Formula, Space group, System, Method, Remark, Result
AgTlVF6, F-43m, -1.5% biaxial strain in the (111) plane, PET-OMat-S (machine-learned potential), -, elastic strain energy 0.836 meV atom⁻¹; average of the two in-plane principal stresses (tension taken as positive) -0.456 GPa
AgCoSn6, R-3, -, PET-OMat-S (machine-learned potential), -, Voigt–Reuss–Hill shear modulus 15.03 GPa; Hill-averaged Young's modulus 40.96 GPa; elastic constant C11 83.42 GPa; elastic constant C12 50.59 GPa; elastic constant C13 43.52 GPa; elastic constant C33 45.54 GPa
Dy2O2Se, P-3m1, -, GGA-PBEsol, -, net spin moment 2.00 Bohr magnetons per atom
Cd5HgS5Te, P3m1, -, MACE-MPA-0 (machine-learned potential), -, volume per atom 28.1 Å^3/atom
Au2Co2In3Sn, Pmm2, -, PET-OMat-S (machine-learned potential), -, lowest ω_opt(Γ) (< 0 if imaginary) 17.76 1/cm
Ca2Cu3AlGa4, P-4m2, -, TM, doubtful: it includes the strain energy of another functional's geometry, formation energy -0.32 eV atom⁻¹
Se4Sn3, P21/c, -, MS0, doubtful: it includes the strain energy of another functional's geometry, formation energy -0.25 eV atom⁻¹
AgCd2GaS4, Pmn21, -2.4% uniaxial strain along [001], GGA-PBEsol, -, m_e* 0.13 m_e
Nb2MoAl12, Cm, -1% uniaxial strain along [010], GGA-PBEsol, -, "near-Fermi-level density of states (DOS, window half-width ≈ 0.4 eV) 0.462 states/eV per atom; elastic strain energy 1.061 meV atom⁻¹; uniaxial stress (+ tensile, − compressive) -1.887 GPa"
BiNY2, P4/nmm, +4.5% shear strain between [100] and [001], HSE06 hybrid DFT, -, calculated band gap E_g 0.00 eV
Co2AuCuSn4, P-3m1, -, GGA-PBEsol, -, elastic constant C33 209.4 GPa; elastic constant C44 66.34 GPa; ν_H 0.321; polycrystalline P-wave velocity 4.312 km s⁻¹; polycrystalline transverse sound velocity 2.214 km s⁻¹; Debye characteristic temperature from elastic data 281.2 K
CS2, P42/mnm, at 1 GPa, HISS, -, m_e* 0.84 m_e
GaNi5P, P4/mmm, -1% biaxial strain in the (100) plane, HSE03, -, volume per atom 11.1 Å^3/atom
Al2Ca2Te5, P-3m1, -, rev-vdW-DF2, -, hole effective mass (harmonic mean over directions) 0.430 m_e; Voigt–Reuss–Hill shear modulus 14.13 GPa; Hill-averaged Young's modulus 36.28 GPa; elastic constant C11 55.01 GPa; elastic constant C12 22.50 GPa
S7SeSnZn7, P3m1, -, GGA-PBEsol, -, photon energy at which the absorption coefficient reaches 10 μm⁻¹ 2.299 eV; R(589 nm) 26.80 %; real part of the complex refractive index at 589 nm 3.120; extinction coefficient κ (λ = 589 nm) 0.273; real part of the complex refractive index at 193 nm 2.194; extinction coefficient κ (λ = 193 nm) 2.154
BiH6V, R-3, -, r2SCAN meta-GGA, doubtful, calculated density 4.899 g cm⁻³; a-axis lattice constant 4.840 Å; lattice parameter c 13.33 Å